Computed values

Q: What does PBEsol give for Si: silicon with 1 B and 1 Si added, structure fb6aee?
A: The total energy change from the initial state is -0.37 eV.